compound; space group; case; method; result
Zn₄Cu₂Sr₉O₁₄; C2/m, no. 12; at 300 kelvin; DFT-r2SCAN; "50% quantile of the κL-weighted phonon frequency distribution for a 100 nm grain size 61 cm⁻¹; 90% quantile of the κL-weighted phonon frequency distribution for a 100 nm grain size 159 cm⁻¹"
Th2N2Te; I4/mmm; at 300 K; DFT-r2SCAN; "third- to second-order force ratio F3/F2 in percent at classical thermal displacements 12; four-phonon scattering as a percentage of all scattering of heat-carrying phonons 14; wave-like tunneling share of κL in percent 1"